Formula & Space group & Case & experiment & Method & Remark & Result \\
\hline
Cs2NaGaP2 & No. 72 & - & - & vdW-DF3-opt2 & - & magnetic moment per atom 0.00 μB per atom \\
ScAs2O4Cl & No. 38 & - & - & DFT-r2SCAN & - & average volume per atom 14.2 Å³ per atom \\
zinc-blende indium(III) antimonide & - & wavelength: 250, thickness: 10 & - & DFT-PBEsol & - & solar-weighted absorptance of a planar surface 56 %; daylight transmittance at a film thickness of 10 nm 33 %; width of the hyperbolic energy window 0.00 eV; reflectance difference between polarizations at 250 nm 0 points \\
TlSr2NbO6 & No. 14 & temperature: 300 & - & DFT-r2SCAN & - & largest principal value of the r2SCAN BTE lattice thermal conductivity tensor at 300 K 2.89 W/mK; directionally averaged lattice thermal conductivity κl at 300 K for a monoisotopic composition (Peierls–Boltzmann equation, r2SCAN) 2.68 W/mK; r2SCAN average phonon linewidth-to-frequency ratio at 300 K 4.2 %; wave-like tunneling fraction of the lattice thermal conductivity at 300 K calculated with r2SCAN 19 %; Γ_4ph/Γ_total of heat-carrying phonons at 300 K (r2SCAN, BTE) 11 %; r2SCAN BTE mean free path Λ50 at 50% thermal conductivity accumulation at 300 K 23.1 nm \\
sodium cuprate(III) & No. 12 & - & - & r2SCAN+rVV10 & - & magnetic moment per atom 0.00 μB per atom \\
P2S & No. 44 & - & P4S2 (phase not stated): formation enthalpy -104 kJ/mol (298 K) & DFT-r2SCAN & - & formation energy from the elements -0.06 eV atom⁻¹ \\
clinopyroxene NaInGe2O6 & - & - & - & DFT-r2SCAN & - & bulk modulus K 86 GPa \\
CsAgCl3 & I4/mmm & - & - & DFT-r2SCAN & - & smallest principal plasma frequency ħω_p 1.69 eV; solar-weighted absorptance of a planar surface 60 %; plasmonic quality factor −ε1/ε2 at 633 nm 0.42; reflectance at 633 nm 30 %; daylight transmittance at a film thickness of 10 nm 87 % \\
BaZnSb8 & No. 129 & - & - & r2SCAN+rVV10, for the best-conducting or the mean polarisation & - & Epl of the lowest plasmon mode (best-conducting or average polarization) 13.97 eV \\
sodium orthotitanate & No. 63 & - & - & r2SCAN+rVV10 & - & average volume per atom 13.8 Å³ per atom \\
MoTeSe & P-6m2 & - & - & an independent-particle absorption spectrum (r2SCAN, shifted to HSE06's gap) & by direct transitions alone, 0.54 eV above the indirect gap & photon energy at α = 1 × 10⁴ cm⁻¹ 1.44 eV \\
Y2Te5O13 & No. 2 & - & - & r2SCAN+rVV10 & - & average volume per atom 15.1 Å³ per atom \\